Computed values

* N-doped amorphous In-Ga-O (one N_O, In:Ga = 1:5), at an O site with original Ga–O bond lengths of 1.84, 1.84 and 1.92 Å: HSE06 (remark: a learned potential made the glass; not checked against measurements, and a related check on crystals missed; one site in one model) reaction energy E_r for occupying the vacant O site from ½N2 (charge state going from 0 to -1, electron chemical potential at the CBM, negative if downhill) -1.05 eV, reaction energy E_r for occupying the vacant O site from ½N2 (charge state going from +2 to -1, electron chemical potential at the CBM, negative if downhill) -2.79 eV
* the gas-phase reaction ScI2 → ScI + I: a collision-limit estimate on CCSD(T)//PBE0-D3(BJ) (remark: not checked against measurements; a ground state's spin is unsure; the program warned about an electronic state) upper-bound log10 k(p→∞) at 200 °C, with k in s⁻¹ -21.9, upper-bound log10 k(p→∞) at 300 °C, with k in s⁻¹ -15.5, upper-bound log10 k(p→∞) at 400 °C, with k in s⁻¹ -11.0